Simulation summary

| Formula | Space group | Case | Theory | Remark | Result |
|---|---|---|---|---|---|
| MgAgCu | P4/nmm | Zn substituting for Cu, 1 in 8 | hybrid DFT (HSE06) | - | density of states within about 0.4 eV of the Fermi level 0.234 states/eV per atom |
| La3Ag3In | P-1 | neutral La interstitial, 28-atom cell | DFT-PBEsol | - | density of states within about 0.4 eV of the Fermi level 0.980 states/eV per atom |
| hexagonal Zr₆MnIn₂ | P6̄2m | - | r²SCAN+rVV10 | - | density of states within about 0.4 eV of the Fermi level 1.024 states/eV per atom |
| tetragonal Ta₄CuGa | I422 | neutral missing tantalum atom (v_{Ta}), 24-atom simulation cell | r²SCAN+SOC | - | density of states within about 0.4 eV of the Fermi level 0.744 states/eV per atom |
| tetragonal CeRu₂P₂ | I4/mmm | neutral missing cerium atom (v_{Ce}), 25-atom simulation cell | HSE12s | - | density of states within about 0.4 eV of the Fermi level 0.292 states/eV per atom; spin polarisation near the Fermi level -0.49 %; net spin moment of the cell 3.816 μB; largest spin moment on one atom 0.978 μB |
| trigonal Mg₃RuZn₈ | P3m1 | - | DFT (r2SCAN) | - | density of states within about 0.4 eV of the Fermi level 0.234 states/eV per atom |
| tetragonal AuCu₂Zn | P4/mmm | neutral copper antisite on the zinc site (Cu_{Zn}), 32-atom simulation cell | DFT (r2SCAN) | - | density of states within about 0.4 eV of the Fermi level 0.287 states/eV per atom |
| orthorhombic La₂Nb₂₅C₂₇ | Immm | closely spaced impurity pair | hybrid DFT (HSE06) | - | density of states within about 0.4 eV of the Fermi level 0.286 states/eV per atom |
| tetragonal Rh₄Cu₅ | I4/mmm | - | DFT-PBEsol | - | density of states within about 0.4 eV of the Fermi level 1.091 states/eV per atom |
| tetragonal Mo₂CoNi | I4/mmm | neutral missing nickel atom (v_{Ni}), 32-atom simulation cell | DFT (r2SCAN) | - | density of states within about 0.4 eV of the Fermi level 0.715 states/eV per atom; spin polarisation near the Fermi level 19.17 %; net spin moment of the cell 8.902 μB; largest spin moment on one atom 1.407 μB |
| orthorhombic LaNi₂SbC | Cmcm | - | BEEF-vdW | - | density of states within about 0.4 eV of the Fermi level 0.806 states/eV per atom |
| Cs2RuCl5Br | I4mm | - | r²SCAN+rVV10 | - | density of states within about 0.4 eV of the Fermi level 0.378 states/eV per atom; spin polarisation near the Fermi level -99.77 %; largest spin moment on one atom 1.555 μB |
| rhombohedral Co₈ZnCdSi₆ | R3 | - | DFT-PBEsol | - | density of states within about 0.4 eV of the Fermi level 0.748 states/eV per atom; spin polarisation near the Fermi level -24.45 %; largest spin moment on one atom 0.432 μB; energy of mixing from Co4ZnSi3 and Co4CdSi3 in the R3 structure 4.864 meV/atom |
| orthorhombic ScFe₅Ga₇ | Imm2 | neutral hydrogen interstitial defect (Hᵢ), 26-atom simulation cell | vdW-DF-C09 | - | density of states within about 0.4 eV of the Fermi level 0.620 states/eV per atom; spin polarisation near the Fermi level -22.90 %; net spin moment of the cell 17.91 μB; largest spin moment on one atom 2.211 μB |
| cubic Mo₃Al₂C | P4₁32 | silver incorporated on the molybdenum sublattice (Ag_{Mo}), 1 out of 12 | WC | - | density of states within about 0.4 eV of the Fermi level 0.606 states/eV per atom |
| orthorhombic MgZnSn | Cmc2₁ | lithium incorporated on the zinc sublattice (Li_{Zn}), 1 out of 8 | DFT-PBEsol | - | density of states within about 0.4 eV of the Fermi level 0.260 states/eV per atom |
| trigonal Ni₂Cu₄Al₉ | P3̄m1 | zinc incorporated on the copper sublattice (Zn_{Cu}) (next to 8 Al and 3 Ni), 1 out of 12 | r²SCAN+rVV10+SOC | - | density of states within about 0.4 eV of the Fermi level 0.219 states/eV per atom |
| hexagonal TiNbCAs | P6̄m2 | silicon incorporated on the arsenic sublattice (Si_{As}) (next to 6 Ti), 1 out of 8 | DFT-PBEsol | - | density of states within about 0.4 eV of the Fermi level 0.390 states/eV per atom |
| cubic YbCu₄Cd | F4̄3m | - | DFT-PBEsol | doubtful: the average over energy may be far from the value at the Fermi level itself, and can even change the other way | density of states within about 0.4 eV of the Fermi level 1.953 states/eV per atom |
| 2H-niobium disulphide | P6₃/mmc | germanium incorporated on the niobium sublattice (Ge_{Nb}), 1 out of 8 | mBEEF | doubtful: the cells may differ in a second way, such as a distortion that only some of them made, so their differences needn't come from the stated change | density of states within about 0.4 eV of the Fermi level 0.547 states/eV per atom |
| orthorhombic Mn₂Fe₃Ni₇ | F222 | platinum incorporated on the nickel sublattice (Pt_{Ni}) (site 3 of 5), with 14.3% platinum | DFT (LDA) | - | density of states within about 0.4 eV of the Fermi level 1.300 states/eV per atom; spin polarisation near the Fermi level -19.35 %; net spin moment of the cell 18.16 μB; largest spin moment on one atom 2.948 μB |
| hexagonal Ni₃InSn₂ | P6/mmm | lead incorporated on the indium sublattice (Pb_{In}), 1 out of 6 | DFT-PBEsol | - | density of states within about 0.4 eV of the Fermi level 0.461 states/eV per atom |
| orthorhombic Sc₂Zn₃In₃ | Pmmm | niobium incorporated on the scandium sublattice (Nb_{Sc}), with 12.5% niobium | optB88-vdW | - | density of states within about 0.4 eV of the Fermi level 0.434 states/eV per atom |
| AgCuIn4 | P4/mmm | - | DFT (r2SCAN) | - | density of states within about 0.4 eV of the Fermi level 0.336 states/eV per atom |